Formula	System	Method	Remark	¹¹⁵In NMR quadrupolar coupling parameter C_Q [MHz]
reduced-density amorphous InGaZnO4 (ρ = 5.24 g cm⁻³)	In atom (bonded to 5 O at 2.07 to 2.21 Å), defect-free, quenched sample 2	HSE06 on r²SCAN geometries	such values missed their lab check, which had only other elements; a learned potential made the glass	-109